formula & symmetry & method & theoretical excess of the least direct gap over the band gap by DD-RSH-CAM [eV] \\
\hline
Cs2Cd3Te4 & Ibam & DD-RSH-CAM with spin-orbit coupling & 0.00 \\
Ca2PI & R-3m & DD-RSH-CAM with spin-orbit coupling & 0.37 \\